compound	symmetry	theory	lowest zone-center optical phonon frequency (negative if imaginary) [cm⁻¹]
orthorhombic BaO$_{6}$SrZr$_{2}$	No. 25	MACE-MPA-0 (machine-learned potential)	54.56